the gas-phase ion-pair formation e⁻ + Si(SiMe3)F2 → SiF2⁻ + SiMe3⁺ + e⁻ was studied in r²SCAN-D4//ωB97X-D3(BJ) (remark: not checked against measurements), where its thermochemical threshold energy at 0 K equals 7.36 eV. Within ωB97M-V//ωB97X-D3(BJ), the gas-phase dissociative ionization e⁻ + BH2(OiPr) → BH2⁺ + OiPr + 2 e⁻ (remark: not checked against measurements) is found to have a thermochemical threshold energy at 0 K of 14.25 eV. Within ωB97M-V//ωB97X-D3(BJ), the gas-phase dissociative ionization e⁻ + Ta(NtBu)(NMe2) → Ta(NMe2) + NtBu⁺ (rearranged) + 2 e⁻ (remark: not checked against measurements) is found to have a thermochemical threshold energy at 0 K of 11.77 eV. Within B2GP-PLYP-D3(BJ)//ωB97X-D3(BJ), the gas-phase dissociative electron attachment e⁻ + AlCpCl → AlCl + Cp⁻ (remark: not checked against measurements) is found to have a thermochemical threshold energy at 0 K of -0.24 eV. the gas-phase ion-pair formation e⁻ + SiH2Ph → SiHPh⁺ + H⁻ + e⁻ was studied in B2GP-PLYP-D3(BJ)//ωB97X-D3(BJ) (remark: not checked against measurements), where its thermochemical threshold energy at 0 K equals 9.98 eV. the gas-phase dissociative ionization e⁻ + Si(iBu)Cl3 → Si(iBu)Cl2⁺ + Cl + 2 e⁻ was studied in B2GP-PLYP-D3(BJ)//ωB97X-D3(BJ) (remark: not checked against measurements), where its thermochemical threshold energy at 0 K equals 11.61 eV. the gas-phase dissociative electron attachment e⁻ + InH3(NH3) → InH3⁻ + NH3 was studied in CCSD(T)//ωB97X-D3(BJ) (remark: not checked against measurements), where its thermochemical threshold energy at 0 K equals 0.17 eV. Within ωB97M-V//ωB97X-D3(BJ), dissociative ionization of gaseous CF3CH2CH3 to CF3⁺ + C2H5 + 2e⁻ by electron impact (parent molecule: 1,1,1-trifluoropropane) is found to have a thermochemical threshold energy at 0 K of 13.28 eV. the gas-phase dissociative electron attachment e⁻ + MoCp(NH2)2 → MoCp(NH2)⁻ + NH2 was studied in B2GP-PLYP-D3(BJ)//ωB97X-D3(BJ) (remark: not checked against measurements; a ground state's spin is unsure; spin-contaminated; an electronic state is unsure), where its thermochemical threshold energy at 0 K equals 2.98 eV. Within r²SCAN-D4//ωB97X-D3(BJ), the dissociative attachment of a free electron to SnI2 (gas phase, products SnI⁻ and I) (remark: not checked against measurements) is found to have a thermochemical threshold energy at 0 K of 1.08 eV. the gas-phase ion-pair formation e⁻ + Mo(NtBu)2Me2 → Mo(NtBu)Me2⁻ + NtBu⁺ (rearranged) + e⁻ was studied in r²SCAN-D4//ωB97X-D3(BJ) (remark: not checked against measurements; a ground state's spin is unsure), where its thermochemical threshold energy at 0 K equals 10.34 eV. Within B2GP-PLYP-D3(BJ)//ωB97X-D3(BJ), the gas-phase dissociative ionization e⁻ + SiMe3(NHtBu) → SiMe3⁺ + NHtBu + 2 e⁻ (remark: not checked against measurements) is found to have a thermochemical threshold energy at 0 K of 10.50 eV. the gas-phase dissociative ionization e⁻ + ScCl2(NHMe) → ScCl2⁺ + NHMe + 2 e⁻ was studied in PBE0-D3(BJ)//ωB97X-D3(BJ) (remark: not checked against measurements), where its thermochemical threshold energy at 0 K equals 11.10 eV. the gas-phase dissociative ionization e⁻ + CH2SiMe3 → SiMe3 + CH2⁺ + 2 e⁻ (parent molecule: trimethylsilylmethyl radical) was studied in ωB97M-V//ωB97X-D3(BJ) (remark: not checked against measurements), where its thermochemical threshold energy at 0 K equals 14.71 eV. the gas-phase dissociative electron attachment e⁻ + Rh(hfac)(cod) → Rh(cod)⁻ + hfac (cod: 1,5-cyclooctadiene, hfac: hexafluoroacetylacetonato) was studied in ωB97M-V//ωB97X-D3(BJ) (remark: not checked against measurements; a ground state's spin is unsure), where its thermochemical threshold energy at 0 K equals 4.68 eV. the gas-phase ion-pair formation e⁻ + Zn(OAc) → Zn⁺ + OAc⁻ + e⁻ was studied in PBE0-D3(BJ)//ωB97X-D3(BJ) (remark: not checked against measurements), where its thermochemical threshold energy at 0 K equals 8.25 eV. Within ωB97M-V//ωB97X-D3(BJ), the gas-phase ion-pair formation e⁻ + InMe(OEt) → In(OEt)⁺ + CH3⁻ + e⁻ (remark: not checked against measurements) is found to have a thermochemical threshold energy at 0 K of 8.79 eV. Within ωB97M-V//ωB97X-D3(BJ), the gas-phase dissociative ionization e⁻ + HfCp2Me → HfCpMe + Cp⁺ + 2 e⁻ (remark: not checked against measurements; spin-contaminated) is found to have a thermochemical threshold energy at 0 K of 12.99 eV. Within B2GP-PLYP-D3(BJ)//ωB97X-D3(BJ), the gas-phase ion-pair formation e⁻ + MoF5(SMe) → MoF4(SMe)⁺ + F⁻ + e⁻ (remark: not checked against measurements) is found to have a thermochemical threshold energy at 0 K of 8.95 eV. the gas-phase ion-pair dissociation e⁻ + BCl2(OH) → BCl(OH)⁺ + Cl⁻ + e⁻ was studied in CCSD(T)//ωB97X-D3(BJ) (remark: not checked against measurements), where its thermochemical threshold energy at 0 K equals 8.67 eV. Within ωB97M-V//ωB97X-D3(BJ), the dissociative attachment of a free electron to C3F6 (gas phase, products CF2CFCF2⁻ and F) (parent molecule: hexafluoropropene) (remark: not checked against measurements) is found to have a thermochemical threshold energy at 0 K of 3.61 eV. the dissociative attachment of a free electron to ZrH2F (gas phase, products ZrHF⁻ and H) was studied in r²SCAN-D4//ωB97X-D3(BJ) (remark: not checked against measurements), where its thermochemical threshold energy at 0 K equals 2.30 eV. the gas-phase dissociative ionization e⁻ + Si(nBu)Cl3 → Si(nBu)Cl2 + Cl⁺ + 2 e⁻ was studied in B2GP-PLYP-D3(BJ)//ωB97X-D3(BJ) (remark: not checked against measurements), where its thermochemical threshold energy at 0 K equals 17.63 eV. the gas-phase EI fragmentation pathway InOBr + e⁻ → InO + Br⁺ + 2e⁻ was studied in ωB97M-V//ωB97X-D3(BJ) (remark: not checked against measurements), where its thermochemical threshold energy at 0 K equals 14.25 eV. the gas-phase ion-pair formation e⁻ + SnH(vinyl) → SnH⁺ + C2H3⁻ + e⁻ was studied in ωB97M-V//ωB97X-D3(BJ) (remark: not checked against measurements), where its thermochemical threshold energy at 0 K equals 9.29 eV. Within PBE0-D3(BJ)//ωB97X-D3(BJ), the gas-phase dissociative ionization e⁻ + CoMe(CO)2 → Co(CO)2⁺ + CH3 + 2 e⁻ (remark: not checked against measurements) is found to have a thermochemical threshold energy at 0 K of 8.78 eV. Within ωB97M-V//ωB97X-D3(BJ), the gas-phase ion-pair formation e⁻ + Fe(C4H6)(CO)3 → Fe(CO)3⁻ + 1,3-C4H6⁺ + e⁻ (ligand: butadiene) (remark: not checked against measurements; the double hybrid and the other functionals disagree; a ground state's spin is unsure) is found to have a thermochemical threshold energy at 0 K of 9.73 eV. the gas-phase dissociative ionization e⁻ + SnH(OH)3 → SnH(OH)2⁺ + OH + 2 e⁻ was studied in r²SCAN-D4//ωB97X-D3(BJ) (remark: not checked against measurements), where its thermochemical threshold energy at 0 K equals 11.47 eV. Within CCSD(T)//ωB97X-D3(BJ), the gas-phase dissociative ionization e⁻ + Ta(O)Me → TaMe⁺ + O + 2 e⁻ (remark: not checked against measurements; a large triples correction) is found to have a thermochemical threshold energy at 0 K of 15.02 eV. the IrO2 + H⁻ channel of DEA to gaseous IrO2H was studied in CCSD(T)//ωB97X-D3(BJ) (remark: not checked against measurements; some of this molecule's thresholds have a large triples correction), where its thermochemical threshold energy at 0 K equals 2.80 eV. the gas-phase EI fragmentation CH2FCF3 + e⁻ → [CH2FCF2]⁺ + F + 2e⁻ (parent molecule: 1,1,1,2-tetrafluoroethane) was studied in PBE0-D3(BJ)//ωB97X-D3(BJ), where its thermochemical threshold energy at 0 K equals 13.53 eV. the electron-induced fragmentation of gas-phase ZrF into F⁺, a neutral zirconium atom and 2 outgoing electrons was studied in CCSD(T)//ωB97X-D3(BJ) (remark: not checked against measurements; a ground state's spin is unsure; an atom's spin-orbit lowering may be too small), where its thermochemical threshold energy at 0 K equals 23.76 eV.